| compound | symmetry | system | theory | remark | result | experimental value |
|---|---|---|---|---|---|---|
| antiperovskite La3InO | Pm-3m | - | PBEsol+SOC | - | density of states within about 0.2 eV of the Fermi level 0.606 states/eV per atom | - |
| Cd₃SeTe₂ | #164 | - | SCAN | - | density of states within about 0.2 eV of the Fermi level 0.313 states/eV per atom | - |
| Na₂CuSbS₄ | #38 | -3% (001) biaxial strain | r2SCAN meta-GGA | doubtful | density of states within about 0.2 eV of the Fermi level 0.616 states/eV per atom; energy relative to the unstrained cell 6.570 meV/atom | - |
| Mn₃Ge | #221 | [001]–[110] shear strain: +4.5% | r2SCAN meta-GGA | - | density of states within about 0.2 eV of the Fermi level 0.618 states/eV per atom; mean Fermi velocity 2.720 10⁵ m/s; spin polarisation near the Fermi level -36.89 %; largest spin moment on one atom 3.106 μB | unstrained Mn3Ge (D0_19, P63/mmc): ordered moment = 2.4 μB (for Mn, 77 K, composition Mn3.4Ge) |